Simulation summary

transition-state theory on r2SCAN+rVV10 gives HfCl4 adsorbed on a full inhibitor layer of butanethiol (bound by BuSH + OH* → C4H9S* + H2O; 3.8 per nm²), less one molecule per cell, on hydroxylated monoclinic HfO2(-111), with 2.3 terminal OH and 2.3 bridging OH per nm² (1.31 nm² cell) (remark: not checked against measurements; with estimated vibrations) an Arrhenius activation energy for molecular desorption (250 °C) of 1.96 eV, a log₁₀ of the Arrhenius prefactor for desorption of the intact molecule, in s⁻¹, at 250 °C of 18.4, a log10 k<sub>des</sub> (k<sub>des</sub> in s⁻¹) for desorption of the intact molecule at 150 °C of -5.0, a log10 k<sub>des</sub> (k<sub>des</sub> in s⁻¹) for desorption of the intact molecule at 250 °C of -0.5 and a log10 k<sub>des</sub> (k<sub>des</sub> in s⁻¹) for desorption of the intact molecule at 350 °C of 2.6.